Calculated properties

According to PET-MAD-S 1.6 (machine-learned potential), Al3Rh (space group #194) has an incompressibility of 131 GPa.
At the MVS level, the (100) surface of PdAu4In (space group C2/m) (4.3 Å film) (remark: doubtful) shows a work function φ of 4.71 eV.
According to r²SCAN, substitutional cadmium on the gold site in AuPd2 (space group #139) (1 in 9) has an a of 2.821 Å, a c-axis lattice parameter of 11.92 Å, an avg. dopant–NN distance (12 neighbors) of 2.832 Å and a relative change in volume per atom of 0.268 %.
At the MACE-MPA-0+D3(BJ) (machine-learned potential) level, the (001) surface of Sr8N4O (space group F-43m) (16.2 Å film) shows an E_surf of 0.50 J m⁻².
At the HSE level, the ScCa2O3 (001) surface (space group #71) (14.8 Å film) shows a theoretical band gap of 0.00 eV.
According to HSE12, the NiPdF6 (10-10) surface (space group #148) (5.7 Å film) has a theoretical band gap of 0.43 eV.
At the HSE level, substitutional silicon on the gallium site in GaLa3 (space group #194) (1 in 6) shows an electronic DOS in a window of about ±0.4 eV centered on the Fermi energy of 0.804 states/eV per atom.
At the r²SCAN level, the AlFe3Ge (10-11) surface (space group #166) (12.6 Å film) (remark: doubtful) shows an E_surf of 1.78 J m⁻².
At the r2SCAN+rVV10 level, a neutral tellurium vacancy in W3TaSe6Te2 (space group #187) (36-atom cell) shows an electronic DOS in a window of about ±0.4 eV centered on the Fermi energy of 0.218 states/eV per atom.
According to GGA-PBEsol, Zr3Sn2Se8 (space group #12) (remark: doubtful: the gap is so narrow that the bands may be inverted) has an electron band mass of 0.28 m₀.
At the r2SCAN+D3(BJ) level, the PdV5 (100) surface (space group #12) (13.3 Å film) shows a work function φ of 3.98 eV.
According to r²SCAN, substitutional zinc on the palladium site in GaNiPd (space group #129) (1 in 8) (remark: doubtful) has a substitutional energy of 0.69 eV.
At the r²SCAN level, the BaO3 (010) surface (space group #41) (10.7 Å film) shows an electron affinity (EA) of 1.62 eV.
According to r2SCAN+rVV10, a sheet of SrGe2As2 (space group #166) (1 layer) has a cleavage energy of 0.82 J m⁻².
According to r²SCAN, the InAu2Ni (100) surface (space group #139) (6.1 Å film) has a work function φ of 4.78 eV.
According to HSE, Ta substituting for In in chalcopyrite AgInS2 (space group I-42d) (1 in 8) (remark: doubtful: the moment doesn't fit the electron count, so bands are partly filled on this k-mesh) has a theoretical largest eigenvalue gap in the neighborhood of the Fermi level of 1.320 eV, a theoretical gap between the highest occupied and lowest unoccupied levels of 0.000 eV, a total magnetization of the cell of 1.75 Bohr magnetons and a highest spin moment of any atom of 0.888 Bohr magnetons. As measured, undoped AgInS2 (chalcopyrite, I-42d) has a band gap of 1.87 eV (300 K).
According to vdW-DF2, substitutional oxygen on the fluorine site (site 2 of 5) in AgBaF5 (space group #2) (1 in 20) has a total magnetization of the cell of 1 Bohr magnetons and a highest spin moment of any atom of 0.944 Bohr magnetons.
According to MS0, the (100) surface of Mg2Cd2HgTe5 (space group Imm2) (4.6 Å film) (remark: doubtful: it includes the strain energy of another functional's geometry) has an E_surf of 0.23 J m⁻².
According to WC, substitutional copper on the manganese site in GaCr3Mn2S8 (space group #166) (1 in 4) (remark: doubtful: it includes the strain energy of another functional's geometry) has a substitutional energy of 0.64 eV.
At the HSE level, the RbSbF3Br (010) surface (space group #2) (13.6 Å film) shows a theoretical band gap of 4.91 eV.
According to r²SCAN, a neutral lithium vacancy in VLiO2 (space group #141) (32-atom cell) has an electronic DOS in a window of about ±0.4 eV centered on the Fermi energy of 0.455 states/eV per atom, a spin polarization ratio near the Fermi energy of 3.67 %, a total magnetization of the cell of 0.177 Bohr magnetons and a highest spin moment of any atom of 1.484 Bohr magnetons.
At the r2SCAN+SOC level, the MoZr2Ge6 (001) surface (space group #21) (20.6 Å film) shows a work function φ of 3.51 eV.
At the GGA-PBEsol level, Tl6SePo2 (space group C2/m) shows a cell volume per atom of 35.2 A^3/atom.
According to r²SCAN, a neutral iridium-on-niobium antisite defect (site 1 of 2) in AlIrMo4Nb2 (space group #6) (32-atom cell) has a mean outward NN displacement Δr around the defect of -0.020 Å and a maximum host-atom displacement Δr_max of 0.069 Å.
According to GGA-PBEsol, substitutional germanium on the gallium site in Ga2Mg5Ca (space group #71) (1 in 6) has a substitutional energy of -0.31 eV.
According to HSE, the Y2Ge3N4O3 (100) surface (space group #113) (3.9 Å film) has an E_vac − E_VBM of 5.26 eV.
At the HSE level, the Al2AuTi3 (110) surface (space group #123) (6.0 Å film) shows an electronic DOS in a window of about ±0.2 eV centered on the Fermi energy of 0.655 states/eV per atom.
According to HSE, substitutional vanadium on the titanium site in PtTi3 (space group #223) (1 in 24) has a substitutional energy of -0.02 eV.
According to PET-OMat-S+D3(BJ) (machine-learned potential), Ti3Br2Cl4 (space group #1) has a polycrystalline shear modulus in the Voigt-Reuss-Hill approximation of 19.73 GPa, a Young's modulus (Voigt–Reuss–Hill average) of 49.44 GPa, a Γ-point frequency of the computational cell's topmost phonon branch of 375.2 cm-1, a mixing energy relative to TiCl2 and TiBr2 in the R3m structure of 2.453 meV atom⁻¹ and a Voigt-Reuss-Hill Poisson ratio ν_VRH of 0.253.
At the rev-vdW-DF2 level, a neutral nickel vacancy (next to 6 Cu, 2 Ni and 4 Sn) in Sn2Cu3Ni3 (space group #47) (32-atom cell) shows an electronic DOS in a window of about ±0.4 eV centered on the Fermi energy of 0.504 states/eV per atom.
According to HSE, substitutional titanium on the tungsten site in Mo3WZr2 (space group #166) (1 in 4) has an electronic DOS in a window of about ±0.4 eV centered on the Fermi energy of 0.476 states/eV per atom.
According to MACE-MPA-0+D3(BJ) (machine-learned potential), Hg2SnSiAs4 (space group I-4) (remark: without LO-TO splitting) has a highest optical phonon frequency at Γ of 348 cm-1.